{"formula": "InGaF6", "sg": "R-3", "xc": "HLE17", "mean electron effective mass [electron masses]": 0.60}
{"formula": "ZnHgCd2SeS3", "sg": "Pmm2, orthorhombic", "xc": "GGA-PBEsol", "volume [Å³ per atom]": 24.2}
{"formula": "Cu3Pt4", "sg": "R3, rhombohedral", "xc": "HSE", "formation energy [eV per atom]": -0.17}
{"formula": "TaVW2", "sg": "P2/m", "case": "on the lattice of TaNbW2", "xc": "r²SCAN", "density of states within about 0.2 eV of the Fermi level [states/eV per atom]": 0.987, "mean Fermi velocity [10⁵ m/s]": 4.177, "Drude plasma energy (mean over directions) [eV]": 6.560, "resistivity times mean free path, ρλ (mean over directions) [10⁻¹⁶ Ω m²]": 6.773}